First-principles data

r²SCAN predicts that Ti_Hf in Hf4AlP (hafnium aluminum phosphide) (space group I422) (site fraction 1/16) has a unit-cell edge length a of 6.565 Å, a lattice parameter c of 5.172 Å, a mean distance between the dopant and its 15 nearest neighbours of 3.155 Å and a ΔV/V (per-atom volumes) of -0.943 %.
r²SCAN gives Al_Ge (site 2 of 5) in Sn6Ge5Si (space group P3m1) (site fraction 1/15) a unit-cell edge length a of 4.285 Å, a lattice parameter c of 21.57 Å, a mean distance between the dopant and its 4 nearest neighbours of 2.601 Å and a ΔV/V (per-atom volumes) of -0.275 %.
r²SCAN gives Pd substituting for Zr in ZrB2 (space group P-3m1) (1 in 18) a unit-cell edge length a of 3.163 Å, a lattice parameter c of 3.553 Å, a mean distance between the dopant and its 12 nearest neighbours of 2.568 Å and a ΔV/V (per-atom volumes) of -0.238 %.
PBEsol gives ScMnGe (space group P4/nmm) a unit-cell edge length a of 3.786 Å and a lattice parameter c of 6.719 Å.
r²SCAN predicts that ordered Sn0.75Si0.25O2 (space group C222) has a unit-cell edge length a of 5.469 Å, a b lattice parameter of 9.745 Å, a lattice parameter c of 5.500 Å, a D_calc of 5.803 g/cm3, an avg. NN distance r_NN of 1.902 Å and a mean nearest-neighbor distance d_NN(O) of 1.876 Å.
r²SCAN gives S substituting for O in Li8TaO6 (space group R-3) (4.17% S) a unit-cell edge length a of 5.508 Å, a lattice parameter c of 15.45 Å, a mean distance between the dopant and its 7 nearest neighbours of 2.272 Å and a ΔV/V (per-atom volumes) of 3.766 %.
r2SCAN+rVV10 gives TiSnPt2Se8 (space group P-1) a unit-cell edge length a of 3.710 Å, a b lattice parameter of 6.521 Å and a lattice parameter c of 11.82 Å.
r²SCAN gives Hg_In (12-fold site) in La-Fe-In compound LaFeIn5 (space group P4/mmm) (site fraction 1/20) (remark: not the ground state) a unit-cell edge length a of 4.702 Å, a lattice parameter c of 7.716 Å, a mean distance between the dopant and its 12 nearest neighbours of 3.343 Å and a ΔV/V (per-atom volumes) of -0.130 %.
r2SCAN+D3(BJ) predicts that Sb substituting for Pt in TiPtSe3Te (space group P3m1) (1 in 4) has a unit-cell edge length a of 3.715 Å, a lattice parameter c of 11.95 Å, a mean distance between the dopant and its 6 nearest neighbours of 2.762 Å and a ΔV/V (per-atom volumes) of 3.711 %.
r²SCAN gives Cu_Ir (site 4 of 4) in V-Ir-Ni compound VIr8Ni2 (space group P-1) (site fraction 1/24) a unit-cell edge length a of 3.778 Å, a b lattice parameter of 5.986 Å, a lattice parameter c of 7.042 Å, a mean distance between the dopant and its 12 nearest neighbours of 2.668 Å and a ΔV/V (per-atom volumes) of -0.514 %.
PBEsol gives a sheet of ZnIn2S4 (zinc indium sulfide) a unit-cell edge length a of 3.861 Å and a z_max − z_min of the atomic positions of 9.429 Å.
r²SCAN gives Ti_Sc (next to 3 Ga, 1 Ni, 4 Ru and 6 Sc) in Sc-Ru-Ni-Ga compound Sc4Ru2NiGa (space group R-3m) (site fraction 1/16) a unit-cell edge length a of 4.532 Å, a lattice parameter c of 22.28 Å, a mean distance between the dopant and its 14 nearest neighbours of 2.934 Å and a ΔV/V (per-atom volumes) of -0.847 %.